Calculated properties

We ran PBEsol on rhombohedral ordered Ba0.5Sr0.5Ni3 [R-3m, rhombohedral] and found that its density of states within about 0.2 eV of the Fermi level is 0.940 states/eV per atom.